Mg₃MoO₆ (#146) was studied in DFT-r2SCAN, where its static k value equals 17.
Within DFT-r2SCAN, DyWO4Cl (C2/m) (at 300 K) is found to have a frequency below which phonons contribute 50% of κ_L of 41 cm^-1 and a frequency below which phonons contribute 90% of κ_L of 210 cm^-1.